Task: estimate the r²SCAN result for ordered InP₀.₃₇₅Sb₀.₆₂₅ (space group Cm) (ordered Cm structure with 42% unlike-atom pairs).
Answer: enthalpy of formation -0.25 eV atom⁻¹

Task: estimate the LDA result for Zn₃FeY₄ (space group P4/mmm) (remark: doubtful: it includes the strain energy of another functional's geometry).
Answer: enthalpy of formation -0.24 eV atom⁻¹